DFT results

a Ga dangling bond (backed by three N) with added H near the interface of SiO2 on the polar faces of GaN (0.7 Å into the GaN from interface 1, the Ga face, (0001), of GaN against SiO2) was studied in r2SCAN (remark: one site in one model; a lower structure may be missing; not checked against measurements), where its binding energy (positive if bound) relative to interstitial H 4.8 Å into the GaN (Fermi level at the VBM of GaN) equals -1.36 eV, its binding energy (positive if bound) relative to interstitial H 4.8 Å into the GaN (Fermi level at mid-gap of GaN) equals 1.00 eV and its binding energy (positive if bound) relative to interstitial H 4.8 Å into the GaN (Fermi level at the CBM of GaN) equals 3.03 eV.